Calculated properties

Task: estimate the r2SCAN result for Sc3Si5 in Fdd2.
Answer: bare conduction-electron plasma energy E_p 3.22 eV, minimum Drude plasma frequency over polarization directions 2.70 eV, energy of the lowest-lying plasmon 17.24 eV, solar absorptance at zero transmittance 43 %, luminous transmittance of a 10 nm thick film 19 % and hyperbolic window width 0.00 eV

Task: estimate the r2SCAN result for ZrTi6Sb6 in P6/mmm.
Answer: intraband plasma frequency 2.81 eV, root-mean-square Fermi velocity 3.88 ×10⁵ m/s, ρλ 26.1 ×10⁻¹⁶ Ω m², smallest principal plasma frequency 2.71 eV, maximum plasma energy ħω_p 2.99 eV and resistivity–mean free path product along the best axis 26.0 ×10⁻¹⁶ Ω m²

Q: What does r2SCAN give for WCrLi4Po2O12 in P1?
A: The energy above the convex hull is 110 meV/atom, the E_coh is 4.62 eV/atom, the crystal density is 6.26 g/cm^3 and the formation energy per atom including spin-orbit coupling is -1.751 eV/atom.

Q: What does r2SCAN+U shifted to the HSE06 gap give for FeBiPb2O6 in C2/m?
A: The refractive index along the b axis at 589 nm is 2.83, the refractive index (589 nm, 21° from c) is 2.92 and the real part of the refractive index at 589 nm with the electric field 57° off the a axis is 3.07.

Q: What does r2SCAN give for In6Ba8O17 in C2/m?
A: The mean atoms-in-molecules (AIM) charge on Ba is 1.54 e, the mean atoms-in-molecules (AIM) charge on In is 1.82 e and the mean atoms-in-molecules (AIM) charge on O is -1.37 e.

Q: What does r2SCAN give for OsLa6O12 in R-3?
A: The mean atoms-in-molecules (AIM) charge on La is 2.13 e, the mean atoms-in-molecules (AIM) charge on Os is 2.55 e and the mean atoms-in-molecules (AIM) charge on O is -1.28 e.

Q: What does r2SCAN+rVV10 give for C8H24AsInSi2 in P-1?
A: The hole effective mass m_h* at 11° to the [111] axis is 16 mₑ, the hole mass 18° off the ab-plane normal is 22 mₑ and the hole effective mass m_h* at 5° to the [1−10] axis is 33 mₑ.

Q: What does r2SCAN give for ScSO5H in C2/c?
A: The CBM effective mass is 2.60 mₑ.

Q: What does r2SCAN + spin-orbit coupling give for Rb2HfO2(OH)2 in C2/m?
A: The valence-band spin-splitting energy is 0.00 meV, the linear spin-splitting coefficient for holes is 0.00 eV Å, the conduction band spin-splitting energy is 0.00 meV and the spin-splitting coefficient α_CB is 0.00 eV Å.

Task: estimate the r2SCAN+rVV10 result for LaBaI4 in C2/c.
Answer: Ba-5d N(E_F) per eV per Ba atom 0.005, La-5d N(E_F) per eV per La atom 0.049, La-4f N(E_F) per eV per La atom 0.030 and I-5p N(E_F) per eV per I atom 0.001

Task: estimate the r2SCAN+rVV10 result for In2ZrI4Cl2 in C2/m.
Answer: m_e* along b 0.51 mₑ, effective electron mass at 7° to the a direction 1.4 mₑ and electron effective mass at 7° from c* 2.9 mₑ

Task: estimate the r2SCAN result for NiY4Te in Pnma.
Answer: 4d-projected electron count per Y site in the occupied bands 2.2, Y 4d-band center vs. E_F (occupied states) -1.56 eV, 3d-projected electron count per Ni site in the occupied bands 8.8, Ni 3d-band center vs. E_F (occupied states) -1.93 eV, 5s-projected electron count per Te site in the occupied bands 1.6 and Te 5s-band center vs. E_F (occupied states) -12.50 eV

Task: estimate the r2SCAN+U result for Fe2LaSr2O7 in I4/mmm.
Answer: real dielectric function ε_1(633 nm) 3.4 and imaginary part of the dielectric constant at a wavelength of 633 nm 0.65

Q: What does r2SCAN + spin-orbit coupling give for AuScSnTe3 in P21/m?
A: The valence-band spin-splitting energy is 0.00 meV, the linear spin-splitting coefficient for holes is 0.00 eV Å, the conduction band spin-splitting energy is 0.00 meV and the spin-splitting coefficient α_CB is 0.00 eV Å.

Q: What does r2SCAN give for CoIr2Al4 in R-3m?
A: The elastic constant C11 is 297 GPa, the elastic constant C12 is 125 GPa, the elastic constant C13 is 108 GPa, the elastic constant C33 is 274 GPa, the elastic constant C44 is 69.4 GPa and the elastic constant C14 is -5.2 GPa.

Q: What does r2SCAN give for Ba4Pd2Zn in Cm?
A: The average Bader volume per Ba atom is 36.4 Å3, the average Bader volume per Pd atom is 38.1 Å3 and the average Bader volume per Zn atom is 41.0 Å3.